DFT results

[r²SCAN] (100)-oriented Si slab with a 2×1 reconstruction and every dimer atom singly terminated by Cl, one impact of a neutral 50 eV Ar atom, incident at 30° from the normal, on a line that passes 1.19 Å from Cl 1.9 Å above the top and 1.03 Å from Si 1.2 Å below the top, slab at 0 K, at the moment of the greatest force on the projectile (remark: not checked against measurements; one trajectory, not a mean): PE vs. resting slab + distant projectile = 12.44 eV
[PBEsol on r2SCAN geometries] rearranged form of amorphous Si3N4 with NH2 and NH, one impact of a neutral 5 eV Cl atom, incident along the normal, on a line that passes 1.12 Å from N 4.2 Å below the top and 0.41 Å from Si 5.2 Å below the top, slab at 0 K, at the moment of the greatest force on the projectile (remark: not checked against measurements; one trajectory, not a mean; a learned potential made the glass): PE vs. resting slab + distant projectile = 1.79 eV
[r²SCAN] pristine tungsten (100) surface, one impact of a neutral 25 eV He atom, at normal incidence, lateral offsets 1.86 Å and 1.99 Å from two W atoms at the top, surface at 0 K, at F_max on the projectile (remark: not checked against measurements; one trajectory, not a mean): PE vs. resting slab + distant projectile = 22.43 eV